{"compound": "SC16 GaAs", "space_group": "Pa-3, cubic", "system": "(110)-oriented surface, 12.2-Å-thick slab", "method": "HSE06", "E_vac − E_CBM [eV]": 4.16, "experiment": "GaAs (F-43m): electron affinity = 4.07 eV (single crystal, (110) face, photoelectric threshold minus gap)"}
{"compound": "SiSn", "space_group": "R3m, rhombohedral", "system": "Sb-for-Sn substitution (SbSn) (next to 4 Sn), sublattice concentration 1/16", "method": "r2SCAN", "mean density of states in a window of roughly ±0.4 eV centred on EF [states/eV per atom]": 0.144}
{"compound": "wurtzite-derived MgGeN2", "method": "PET-OMat-S (machine-learned potential)", "volume [Å^3/atom]": 12.1}
{"compound": "CuPt-ordered InGaSb2", "space_group": "R3m, rhombohedral", "system": "(11-20)-oriented surface, 8.9-Å-thick slab", "method": "PBEsol", "average nearest-neighbor distance [Å]": 2.686, "slab thickness d between the centres of the outermost atoms [Å]": 7.626, "shortest interatomic distance d_min [Å]": 2.635}